Simulation summary

At the DFT (PBEsol) level, a film with its surfaces parallel to the (111) planes of WNb (about 7 Å thick, with V for the outermost Nb) shows a computed electronic band gap of 0.0 eV. At the RPA@r2SCAN level, NbScHfB<sub>6</sub> in P-6m2, No. 187 shows an E<sub>form</sub> of -1.0 eV atom⁻¹. According to PBEsol+SOC, the (100) surface of Fe3Ir8 in C2/m (8.1 Å film) has a work function Φ of 5.1 eV. According to r2SCAN meta-GGA, the neutral He<sub>i</sub> defect in Al<sub>3</sub>Rh<sub>4</sub>Mg in P4/mmm, No. 123 (32-atom cell) has a mean density of states in a window of roughly ±0.4 eV centred on E<sub>F</sub> of 0.188 states/eV per atom. At the HSE06 hybrid DFT level, SnCdGeO<sub>5</sub> in C2/c, No. 15 shows a computed width of the largest electronic gap close to E<sub>F</sub> of 3.480 eV and a computed electronic gap between occupied and empty levels of 3.480 eV. At the PET-MAD-S 1.6 (machine-learned potential) level, Al<sub>2</sub>YLa in P4/mmm, No. 123 (remark: without LO-TO splitting) shows a maximum zone-center phonon frequency (no LO-TO splitting) of 219 1/cm. According to r2SCAN meta-GGA, the In<sub>Cd</sub> defect in Hg<sub>3</sub>CdSTe<sub>3</sub> in R3m, No. 160 (1 in 4) has a lattice parameter a of 9.103 Å, a cell length c of 11.10 Å, a doped-site bond distance d<sub>avg</sub>, averaged over the 4 nearest neighbours of 2.758 Å and a relative change in volume per atom of 1.024 %. At the vdW-DF3-opt2 level, a (10-11)-oriented surface of Pt<sub>2</sub>HfO<sub>6</sub> in P-31m, No. 162 (12.5 Å film) (remark: doubtful: it includes the strain energy of another functional's geometry) shows a surface formation energy of 1.7 J/m². At the r2SCAN+rVV10 level, a (010)-oriented surface of dichromium boride (Cr<sub>2</sub>B) in Fddd, No. 70 (5.5 Å film) shows a work function Φ of 4.1 eV. In experiments on Cr2B (Fddd), the work function is 2.46 eV (extrapolated to 0 K from linear high-temperature dependence). At the rVV10 level, LaH<sub>2</sub>I in P-3m1, No. 164 shows a directional harmonic mean hole mass ⟨1/m<sub>h</sub>*⟩⁻¹ of 2.729 m_0. At the HSEsol+SOC level, CuGe in P63/mmc shows a computed electronic band gap of 0.0 eV. According to GLLB-SC, ZnBeS<sub>2</sub> in Pmn2<sub>1</sub>, No. 31 has an electron effective mass m* of 0.42 m_0. According to HSE06 hybrid DFT, a (100)-oriented surface of Pt<sub>6</sub>IrFe in I4/mmm, No. 139 (5.8 Å film) has a computed electronic band gap of 0.0 eV. At the PET-MAD-S 1.6 (machine-learned potential) level, the neutral v<sub>V</sub> defect (6-fold site) in C14 V<sub>2</sub>Ta (36-atom cell, Ta-rich) shows an energy of formation of 2.4 eV. At the r2SCAN meta-GGA level, a (100)-oriented surface of CoFe<sub>5</sub>Mn<sub>2</sub> in I4mm, No. 107 (7.9 Å film) (remark: doubtful) shows a work function Φ of 4.4 eV. At the DFT (PBEsol) level, a (100)-oriented surface of GaPt<sub>2</sub>Fe in I4/mmm, No. 139 (5.8 Å film) shows a mean distance to the closest neighbouring atom of 2.642 Å, a film thickness measured between the outermost atomic centers of 4.168 Å and a shortest interatomic distance of 2.614 Å. According to mBEEF, Sc<sub>2</sub>Ti<sub>2</sub>CBi<sub>2</sub> in I4/mmm, No. 139 has a mean density of states in a window of roughly ±0.2 eV centred on E<sub>F</sub> of 0.712 states/eV per atom. According to r2SCAN+D3(BJ), HfTi2Te6 in P-31c has a mean density of states in a window of roughly ±0.4 eV centred on E<sub>F</sub> of 0.442 states/eV per atom. At the DFT (PBEsol) level, the neutral Pd<sub>i</sub> defect in Pd<sub>3</sub>PtTe<sub>8</sub> in C2/m, No. 12 (36-atom cell, from the pure elements) shows an energy of formation of 0.1 eV. According to r2SCAN meta-GGA, the W<sub>V</sub> defect in VNb<sub>2</sub>Hf<sub>2</sub>C<sub>5</sub> in R3m, No. 160 (1 in 4) has a lattice parameter a of 3.185 Å, a cell length c of 38.71 Å, a doped-site bond distance d<sub>avg</sub>, averaged over the 6 nearest neighbours of 2.190 Å and a relative change in volume per atom of 0.656 %. According to r2SCAN+rVV10, the Mg<sub>Sn</sub> defect in D019 SnFe<sub>3</sub> in P6<sub>3</sub>/mmc, No. 194 (1 in 6) has a mean density of states in a window of roughly ±0.4 eV centred on E<sub>F</sub> of 0.516 states/eV per atom, a near-E<sub>F</sub> spin polarization of -31.01 % and a maximum local spin moment of 2.769 μ_B. At the DFT-LDA level, Sn<sub>3</sub>Au<sub>8</sub>Ca<sub>3</sub> in P-1, No. 2 shows a mean density of states in a window of roughly ±0.4 eV centred on E<sub>F</sub> of 0.379 states/eV per atom. At the DFT-LDA level, Mn substituting for Co in MoCoGa in F-43m (1 in 8) (remark: doubtful) shows a substitution energy of 1.0 eV. According to DFT (PBEsol), a film with its surfaces parallel to the (001) planes of GaNbF<sub>6</sub> (about 13 Å thick (on the ordered crystal's own axes), with Cl for the outermost F) has a computed electronic band gap of 2.8 eV. At the DFT (PBEsol) level, Ca4LaSe5 in I4/mmm shows a V/N of 26 Å³/atom. According to mBEEF, a (001)-oriented surface of Bi<sub>2</sub>SnBa<sub>2</sub> in Immm, No. 71 (10.2 Å film) has a computed electronic band gap of 0.0 eV. At the MS-B86bl level, the (11-20) surface of BaLa3 in R-3m (11.2 Å film) shows a computed electronic band gap of 0.0 eV. At the r2SCAN meta-GGA level, the (110) surface of Sr2GeN2 in Cmce (9.7 Å film) shows a VBM depth below vacuum of 2.7 eV. According to HSEsol, the C<sub>O</sub> defect (4-fold site) in perovskite GaYO<sub>3</sub> in Pnma, No. 62 (1 in 24) has a computed width of the largest electronic gap close to E<sub>F</sub> of 2.416 eV, a computed electronic gap between occupied and empty levels of 2.416 eV and a net magnetic moment of the simulation cell (spin only) of 2 μ_B. According to r2SCAN meta-GGA, Cd<sub>4</sub>MgSe<sub>5</sub> in I-4, No. 82 has an E<sub>form</sub> of -0.9 eV atom⁻¹. At the GFN1-xTB (tight binding) level, a neutral Se vacancy in NbW3S6Se2 in P-6m2 (36-atom cell) shows a mean density of states in a window of roughly ±0.4 eV centred on E<sub>F</sub> of 0.311 states/eV per atom. According to mBEEF, the neutral V<sub>C</sub> defect (site 1 of 6) in ZrHf<sub>2</sub>Al<sub>4</sub>C<sub>6</sub> in R3m, No. 160 (52-atom cell) has a mean density of states in a window of roughly ±0.4 eV centred on E<sub>F</sub> of 0.158 states/eV per atom.